Simulation summary

We ran r2SCAN on an O atom (bonded to 2 In, 1 Ga and 1 Zn; 3.70 Å from the defect) at an O vacancy (charge 0; the missing O was bonded to 2 In and 1 Zn; nearest metals In at 1.8 Å, In at 1.8 Å, Zn at 2.9 Å, Zn at 3.4 Å and Ga at 3.6 Å) in amorphous InGaZnO4 (remark: not checked against measurements; a learned potential made the glass; with the core hole its sign may differ) and found that its O 1s binding energy shift in the initial-state approximation, relative to the O mean in the pristine film is -0.42 eV and its initial-state oxygen 1s core-electron binding energy minus that of the same atom without the defect is -0.06 eV.
When gold replacing hafnium in monoclinic HfO2 (No. 14) (total spin moment of 0 μB in the +1 charge state and 1 μB in the 0 charge state, with a metastable structure in the 0 charge state) is calculated with DD-r²SCAN + one-dimensional multiphonon theory with HSE06 coupling (remark: one charge is never the lowest (negative U); the host also self-traps holes; such values missed their lab check badly, and real capture can be far faster), the σp(T = 300 K) for direct multiphonon capture of a hole at a defect of charge 0 is 3.3e-18 cm².
When the reaction SiH3Cl* → SiH2Cl* + H* on Mo(111) is calculated with rev-vdW-DF2 (remark: not checked against measurements), the energy of reaction with all species adsorbed separately is -1.52 eV.
When a Ga atom (bonded to 4 O; 3.16 Å from the defect) at an O vacancy holding two H (charge 0; as two H on metals; the missing O was bonded to 2 In and 2 Ga; nearest metals Ga at 2.1 Å, In at 2.1 Å, Ga at 2.2 Å, In at 2.5 Å and Ga at 3.3 Å) in amorphous In-Ga oxide (In:Ga = 3:1) is calculated with HSE06 on r²SCAN geometries (remark: such values missed their lab check; a learned potential made the glass; the sign means little, as η is near 1), the ⁷¹Ga quadrupole coupling C_Q (eQV_zz/h) is -12.7 MHz.
When SiHMe3 adsorbed on 4H-SiC(0001), with one H on each top Si atom (coverage 1.02 per nm², intact) is calculated with r²SCAN+rVV10, the closest-contact distance between adsorbate H and surface H atoms not bonded to each other is 2.52 Å.
We ran CCSD(T)//ωB97X-D3(BJ) on the ReO2 + F⁺ + 2e⁻ channel in the electron ionization of gas-phase ReO2F (remark: not checked against measurements; some of this molecule's thresholds have a large triples correction) and found that its 0 K thermochemical limit for the reaction is 23.36 eV.
When the Ge + Ag system (two neutral atoms in free space) (ΔE = E_pair − ΣE_atom, lowest electronic state identified) is calculated with scalar-relativistic ωB97M-V (remark: not checked against measurements), the potential energy of interaction with the atoms 0.7 Å apart is 697.2 eV, the potential energy of interaction with the atoms 0.8 Å apart is 429.7 eV, the potential energy of interaction with the atoms 0.9 Å apart is 271.1 eV, the potential energy of interaction with the atoms 1 Å apart is 170.5 eV, the potential energy of interaction with the atoms 1.1 Å apart is 105.5 eV and the potential energy of interaction with the atoms 1.2 Å apart is 65.45 eV.
When the gas-phase reaction SnH2 → Sn + H2 is calculated with transition-state theory on PBE0-D3(BJ)//ωB97M-V (remark: not checked against measurements; the products need a change of spin), the log10 of the first-order rate coefficient at the high-pressure limit, in s⁻¹, at 200 °C is -0.5, the log10 of the first-order rate coefficient at the high-pressure limit, in s⁻¹, at 300 °C is 1.9 and the log10 of the first-order rate coefficient at the high-pressure limit, in s⁻¹, at 400 °C is 3.5.
We ran PBEsol on rescaled r²SCAN geometries on cleavage along the (111) plane of cubic Al2Pt (No. 225) (fluorite structure, cleaved between atomic layers 1.70 Å apart, both surfaces Al-terminated) (remark: not checked against measurements) and found that its ideal work of separation to form two surfaces relaxed with (1×1) periodicity is 2.60 J m-2, its rigid W_sep (both faces together, unrelaxed) is 2.79 J m-2 and its ideal cleavage strength (rigid separation, estimated at the opening where the r2SCAN stress peaks) is 18.3 GPa.
When gaseous Nb(OMe)3⁻ (anion of: trimethoxoniobium) is calculated with ωB97M-V//ωB97X-D3(BJ), the spin degeneracy of the electronic ground state is 2.
When Si2Cl6 adsorbed on a full inhibitor layer of (dimethylamino)trimethylsilane (bound by SiMe3(NMe2) + H* → SiC3H9* + C2H7N; 2.8 per nm²), less one molecule per cell, on amorphous SiO2 with 4.1 OH per nm² (1.45 nm² cell) is calculated with HSE06-D3(BJ)//r²SCAN+rVV10 (remark: not checked against measurements; one patch of a glass that a learned potential made; the slab has a lower form), the molecular ΔE_ads (negative for binding) is -0.69 eV.
We ran harmonic transition-state theory on RPBE//rev-vdW-DF2 on bond scission in CH3Cl* yielding CH3* + Cl* on Si-terminated HfSi(210) (axes chosen so that b < c < a) and found that its log10 of the forward rate constant in s⁻¹ at 200 °C is 4.6, its log10 of the forward rate constant in s⁻¹ at 300 °C is 6.0, its log10 of the forward rate constant in s⁻¹ at 400 °C is 7.0, its log10 of the reverse rate constant in s⁻¹ at 300 °C, per site at unit coverages is -3.4 and its log10 of the reactive sticking coefficient at 300 °C is -7.5.
When N on O's site in amorphous In-Zn oxide (In:Zn = 1:1) (at an O site originally bonded to Zn at 1.97 Å, In at 2.17 Å, In at 2.17 Å, In at 2.22 Å, Fermi level at the conduction band minimum, against ½N2 and ½O2) is calculated with HISS (remark: a learned potential made the glass; not checked against measurements, and a related check on crystals missed; one site in one model), the formation energy in charge state +1 is 5.99 eV and the formation energy in charge state -1 is 4.24 eV.
We ran PBE0-D3(BJ) on the gas-phase reaction BiH2(OSiMe3) → BiH + SiMe3(OH) and found that its magnitude of the imaginary vibrational frequency at the first-order saddle point is 1508 cm^-1, its length of the Bi-H bond being cleaved at the first-order saddle point is 1.867 Å, its length of the Bi-O bond being cleaved at the first-order saddle point is 2.257 Å and its RTS(O-H) for bond formation is 1.397 Å.
When CH3C(CH3)N(ads) → CH3C(CH2)N(ads) + H(ads) on hexagonal MoSi2(10-11) (Si termination) is calculated with RPBE//rev-vdW-DF2, the activation energy (Ea) relative to the adsorbed reactant state is 1.35 eV.
We ran DD-RSH-CAM on a substitutional potassium dopant in Si-I and found that its ZPL position for electron capture by a center of charge +1 is 0.60 eV, its lattice relaxation energy for electron capture by the +1 charge state is 0.14 eV, its avg. phonon energy (e⁻ capture at q = +1) is 30 meV, its classical electron capture barrier ΔEb (initial charge +1) is 0.37 eV, its emission maximum assuming radiative electron capture by a center of charge +1 is 0.46 eV and its spectral width of the emission at T = 300 K (e⁻ capture, initial q = +1) is 0.21 eV.
When an O atom (bonded to 1 In, 1 Ga and 1 Zn; to 2 In and 1 Zn without the defect; 3.74 Å from the defect) at an O vacancy holding two H (charge +2; as one H on metal and a hydroxyl; the missing O was bonded to 1 In and 3 Zn; nearest metals In at 2.0 Å, Zn at 2.1 Å, Zn at 2.3 Å, Zn at 2.8 Å and Zn at 3.1 Å) in amorphous phase of In-Ga-Zn-O with 3:1:1 cation stoichiometry is calculated with r2SCAN (remark: such values missed their lab check; a learned potential made the glass), the ¹⁷O C_Q is -4.25 MHz and the ηQ is 0.61.
We ran ωB97X-D3(BJ) on gaseous Mo(CO)3(CNMe)⁺ (doublet, cation of: tricarbonyl(methyl isocyanide)molybdenum) and found that its max Hirshfeld ρ_spin on one CO ligand is 0.08 and its Hirshfeld spin population on the methyl isocyanide ligand is 0.05.
When a Cl atom (bonded to Si, and to Mg of the surface; one of 4 alike) of intact adsorbed SiCl4 on bare MgO(100) (coverage 0.71 per nm²) is calculated with HSE06 ΔSCF on r²SCAN+rVV10 geometries (remark: not checked against measurements; a bond of the surface opens), the ΔBE(Cl 2p3/2) vs. Cl bonded to Si in SiCl4(g) is -2.89 eV.
We ran CCSD(T)//PBE0-D3(BJ) on the gas-phase reaction RuF3 → RuF2 + F (remark: not checked against measurements; spin-orbit coupling is treated only roughly) and found that its bond dissociation enthalpy at 298 K is 300.2 kJ mol⁻¹.
When La-doped polar orthorhombic Hf0.5Zr0.5O2 (Pca2₁) with La on 6.25% of cation sites and charge-compensating vacancies on 1.56% of O sites (single-domain (111) epitaxial film at +1% in-plane biaxial strain, single Hf15Zr15La2O63 SQS, 1 ∥ long axis, 3 ∥ polarization defined relative to the fluorite phase) is calculated with r²SCAN+rVV10 (remark: not checked against measurements), the C44 is 83 GPa, the C55 is 74 GPa and the C66 is 107 GPa.
We ran r²SCAN ΔSCF on HSE06 geometries on an O atom (bonded to 3 Hf at 2.04 to 2.12 Å; 5.9 Å into the amorphous HfO2 from the interface) in a stack of HfO2-covered, gallium-terminated GaAs(001) (remark: atoms' shifts narrowly missed their lab check; one small model of the interface) and found that its O 1s XPS peak shift towards higher binding energy from the average position inside the amorphous HfO2 is -0.37 eV.
We ran rev-vdW-DF2//r²SCAN+rVV10 on (cyclopentadienyl)tris(dimethylamido)hafnium adsorbed on a full inhibitor layer of pivalic acid (bound by tBuCOOH → C5H9O2* + ½ H2; 3.4 per nm²) on clean Cu(111) surface (1.48 nm² surface unit cell) (remark: not checked against measurements) and found that its molecular ΔE_ads (negative for binding) is -0.57 eV.
We ran r²SCAN+rVV10 on polar orthorhombic (Pca21) HfO2 with Sc on 6.25% of the cation sites and compensating vacancies on 1.56% of the O sites ((001) film at +3% biaxial strain, one quasi-random Hf30Sc2O63 cell) (remark: not checked against measurements) and found that its unit-cell parameter a is 5.381 Å, its b is 5.169 Å and its cell parameter c is 4.975 Å.
When rhodium replacing indium in bixbyite In2O3 (No. 206) (Wyckoff 8a site, 6-fold coordinated by O, mean neighbour distance 2.18 Å) is calculated with DD-RSH-CAM, the nearest-neighbour distance dNN of Rh (neighbour: O), charge +4 is 1.84 Å, the Rh displacement from the ideal lattice site, charge state +4 is 0.00 Å, the nearest-neighbour distance dNN of Rh (neighbour: O), charge +1 is 1.99 Å, the Rh displacement from the ideal lattice site, charge state +1 is 0.00 Å, the nearest-neighbour distance dNN of Rh (neighbour: O), charge 0 is 2.07 Å and the Rh displacement from the ideal lattice site, charge state 0 is 0.00 Å.
When an In atom (bonded to 5 O; to 6 O without the defect; 2.46 Å from the defect) at an O vacancy holding two H (charge +2; as one H on metal and a hydroxyl; the missing O was bonded to 1 In, 1 Ga and 2 Zn; nearest metals Ga at 1.8 Å, Zn at 2.1 Å, In at 2.5 Å, Zn at 2.9 Å and Zn at 3.5 Å) in amorphous In-Ga-Zn oxide (In:Ga:Zn = 4:2:3) is calculated with r2SCAN (remark: such values missed their lab check, which had only other elements; a learned potential made the glass), the indium-115 quadrupolar coupling C_Q is 272 MHz and the ηQ is 0.82.
When a C atom (bonded to O and Mo, and to 2 Ru and Al of the surface; one of 2 alike) of intact adsorbed Mo(CO)6 on bare RuAl(110) (coverage 1.00 per nm²) is calculated with r²SCAN ΔSCF on r²SCAN+rVV10 geometries (remark: its lab check passed, but had no case like this; at best metastable, as a reacted form is lower), the BE(C 1s) relative to the Fermi edge with single-line experimental calibration is 285.21 eV.
When Cl on O's site in amorphous In-Ga-Zn oxide (In:Ga:Zn = 10:1:1) (at an O site originally bonded to In at 2.08 Å, Zn at 2.09 Å, In at 2.11 Å, In at 2.52 Å) is calculated with r2SCAN (remark: a learned potential made the glass; not checked against measurements; one site in one model; may include the glass's own relaxation; in a larger cell the conduction band may take its electrons; includes a lasting rearrangement of the glass), the (+/-) CTL below the CBM is -1.66 eV.
We ran r²SCAN+rVV10 on the band of the Si-N stretch of NH2 bonded to Si (mixed with the motion of the slab's own bonds; 3 modes per cell) on β-Si3N4(10-10) surface terminated with 4.5 NH2 and 4.5 NH per nm² (1.3 nm² supercell) (remark: not checked against measurements) and found that its integrated IR absorption intensity per cell, polarised along the surface normal is 220 km/mol.
When the gas-phase reaction Ti(OMe)4(C2H4) → Ti(OMe)4 + C2H4 is calculated with ωB97M-V//PBE0-D3(BJ) (remark: not checked against measurements; a ligand is only loosely held), the bond dissociation enthalpy at 298 K is 9.3 kJ mol⁻¹, the reaction Gibbs energy, ΔrG, at T = 298 K and p = 1 bar is -23 kJ mol⁻¹, the reaction Gibbs energy, ΔrG, at T = 500 K and p = 1 bar is -49 kJ mol⁻¹ and the reaction Gibbs energy, ΔrG, at T = 700 K and p = 1 bar is -75 kJ mol⁻¹.
We ran HSE06 on La–Y co-doped polar o-phase ZrO2 (Pca2_1) with La on 6.25% and Y on 6.25% of cation sites, compensated by vacancies on 3.12% of O sites (fully relaxed, single Zr28La2Y2O62 SQS) (remark: not checked against measurements; the polar phase is strongly distorted) and found that its unit-cell parameter a is 5.266 Å, its b is 5.124 Å and its cell parameter c is 5.160 Å.
When the N + O system (two neutral atoms in free space) (lowest state found, head-on (180° c.m. scattering), c.m. energies) is calculated with scalar-relativistic Hartree-Fock (remark: not checked against measurements), the distance of closest approach r0 at E = 1 eV is 0.935 Å, the distance of closest approach r0 at E = 3 eV is 0.900 Å, the distance of closest approach r0 at E = 10 eV is 0.823 Å, the distance of closest approach r0 at E = 30 eV is 0.706 Å, the distance of closest approach r0 at E = 100 eV is 0.554 Å and the distance of closest approach r0 at E = 300 eV is 0.4032 Å.